Calculated properties

Q: What does r²SCAN+rVV10 give for AgScSnSe4 (Imma)?
A: The average self-force constant of Ag is 59 N/m, the average self-force constant of Sc is 108 N/m, the average self-force constant of Sn is 124 N/m and the average self-force constant of Se is 109 N/m.

Task: estimate the r²SCAN+rVV10 result for MoTeS (R3m, No. 160).
Answer: average self-force constant of Mo 315 N/m, average self-force constant of Te 178 N/m and average self-force constant of S 177 N/m

Task: estimate the r²SCAN+U result for V<sub>2</sub>O<sub>3</sub>F (Amm2, No. 38).
Answer: average self-force constant of V 347 N/m, average self-force constant of O 211 N/m and average self-force constant of F 119 N/m

Q: What does r2SCAN give for γ''-NbNi<sub>3</sub>?
A: The average self-force constant of Nb is 198 N/m and the average self-force constant of Ni is 137 N/m.

Task: estimate the r²SCAN+rVV10 result for PdF<sub>5</sub> (C2/c, No. 15).
Answer: average self-force constant of Pd 782 N/m and average self-force constant of F 162 N/m

Q: What does r2SCAN give for Ag<sub>6</sub>MnGeS<sub>8</sub> (F-43m, No. 216)?
A: The average self-force constant of Ag is 55 N/m, the average self-force constant of Mn is 229 N/m, the average self-force constant of Ge is 223 N/m and the average self-force constant of S is 116 N/m.

Q: What does r²SCAN+rVV10 give for Ca<sub>5</sub>As<sub>4</sub> (Cmce, No. 64)?
A: The average self-force constant of Ca is 75 N/m and the average self-force constant of As is 91 N/m.

Q: What does r2SCAN give for Pt<sub>2</sub>Al (Pnma, No. 62)?
A: The average self-force constant of Pt is 160 N/m and the average self-force constant of Al is 130 N/m.

Q: What does r2SCAN give for Ca2HfZrN4 (P2/m)?
A: The average self-force constant of Ca is 157 N/m, the average self-force constant of Hf is 269 N/m, the average self-force constant of Zr is 269 N/m and the average self-force constant of N is 182 N/m.

Q: What does r2SCAN give for Au<sub>2</sub>Al (Pnma, No. 62)?
A: The average self-force constant of Au is 97 N/m and the average self-force constant of Al is 80 N/m.

Q: What does r2SCAN give for CuScOS (R-3m, No. 166)?
A: The average self-force constant of Cu is 69 N/m, the average self-force constant of Sc is 177 N/m, the average self-force constant of O is 173 N/m and the average self-force constant of S is 137 N/m.

Q: What does r2SCAN give for La2Pt2O7 (Fd-3m)?
A: The average self-force constant of La is 217 N/m, the average self-force constant of Pt is 550 N/m and the average self-force constant of O is 198 N/m.

Q: What does r²SCAN+rVV10 give for K2LaBiTe4 (P2/m)?
A: The average self-force constant of K is 29 N/m, the average self-force constant of La is 94 N/m, the average self-force constant of Bi is 63 N/m and the average self-force constant of Te is 64 N/m.

Q: What does r2SCAN give for Y<sub>3</sub>CuGeSe<sub>7</sub> (P6<sub>3</sub>, No. 173)?
A: The average self-force constant of Y is 94 N/m, the average self-force constant of Cu is 94 N/m, the average self-force constant of Ge is 222 N/m and the average self-force constant of Se is 115 N/m.

Q: What does r2SCAN give for ScFeGe (P-62m, No. 189)?
A: The average self-force constant of Sc is 117 N/m, the average self-force constant of Fe is 120 N/m and the average self-force constant of Ge is 154 N/m.

Q: What does r2SCAN give for Ca<sub>11</sub>Fe<sub>2</sub>N<sub>10</sub> (Cm, No. 8)?
A: The average self-force constant of Ca is 125 N/m, the average self-force constant of Fe is 513 N/m and the average self-force constant of N is 175 N/m.

Q: What does r2SCAN give for Cd4Al6O12S (I-43m)?
A: The average self-force constant of Cd is 134 N/m, the average self-force constant of Al is 468 N/m, the average self-force constant of O is 287 N/m and the average self-force constant of S is 121 N/m.

Task: estimate the r2SCAN result for Li<sub>2</sub>MnSnS<sub>4</sub> (Pna2<sub>1</sub>, No. 33).
Answer: average self-force constant of Li 45 N/m, average self-force constant of Mn 111 N/m, average self-force constant of Sn 239 N/m and average self-force constant of S 122 N/m

Q: What does r²SCAN+rVV10 give for Mg<sub>2</sub>In<sub>2</sub>Se<sub>4</sub>S (P-3m1, No. 164)?
A: The average self-force constant of Mg is 67 N/m, the average self-force constant of In is 154 N/m, the average self-force constant of Se is 120 N/m and the average self-force constant of S is 66 N/m.

Q: What does r²SCAN+U+rVV10 give for Sr4Mn3O8Cl2 (I4/mmm)?
A: The average self-force constant of Sr is 121 N/m, the average self-force constant of Mn is 333 N/m, the average self-force constant of O is 168 N/m and the average self-force constant of Cl is 69 N/m.

Q: What does r2SCAN give for Suzuki phase Li<sub>6</sub>MgBr<sub>8</sub>?
A: The average self-force constant of Li is 19 N/m, the average self-force constant of Mg is 78 N/m and the average self-force constant of Br is 48 N/m.

Q: What does r2SCAN give for CuPtRhS4 (Imma)?
A: The average self-force constant of Cu is 66 N/m, the average self-force constant of Pt is 338 N/m, the average self-force constant of Rh is 292 N/m and the average self-force constant of S is 191 N/m.

Q: What does r2SCAN give for DyMgSn (I4/mmm)?
A: The average self-force constant of Dy is 98 N/m, the average self-force constant of Mg is 64 N/m and the average self-force constant of Sn is 101 N/m.

Q: What does r²SCAN+U give for SrMoSiO<sub>5</sub> (C2/c, No. 15)?
A: The average self-force constant of Sr is 122 N/m, the average self-force constant of Mo is 451 N/m, the average self-force constant of Si is 674 N/m and the average self-force constant of O is 255 N/m.

Q: What does r2SCAN give for Ca2MoN3 (P-1)?
A: The average self-force constant of Ca is 105 N/m, the average self-force constant of Mo is 644 N/m and the average self-force constant of N is 220 N/m.

Task: estimate the r2SCAN result for SrSnTeO<sub>6</sub> (P312, No. 149).
Answer: average self-force constant of Sr 97 N/m, average self-force constant of Sn 450 N/m, average self-force constant of Te 748 N/m and average self-force constant of O 232 N/m

Task: estimate the r2SCAN result for CuCd2(PO4)2 (P-1).
Answer: average self-force constant of Cu 237 N/m, average self-force constant of Cd 136 N/m, average self-force constant of P 969 N/m and average self-force constant of O 334 N/m

Task: estimate the r2SCAN result for B2 ZrRu (Pm-3m, No. 221).
Answer: average self-force constant of Zr 188 N/m and average self-force constant of Ru 169 N/m

Task: estimate the r²SCAN+rVV10 result for YAgP<sub>2</sub>Se<sub>6</sub> (P-31c, No. 163).
Answer: average self-force constant of Ag 13 N/m, average self-force constant of Y 128 N/m, average self-force constant of P 290 N/m and average self-force constant of Se 121 N/m

Task: estimate the r²SCAN+U result for ZnMo<sub>2</sub>O<sub>4</sub> (Fd-3m, No. 227).
Answer: average self-force constant of Zn 151 N/m, average self-force constant of Mo 360 N/m and average self-force constant of O 211 N/m

Task: estimate the r²SCAN+rVV10 result for Ba<sub>2</sub>OSe (Pnma, No. 62).
Answer: average self-force constant of Ba 88 N/m, average self-force constant of O 72 N/m and average self-force constant of Se 66 N/m

Task: estimate the r2SCAN result for hexagonal WC.
Answer: average self-force constant of W 526 N/m and average self-force constant of C 291 N/m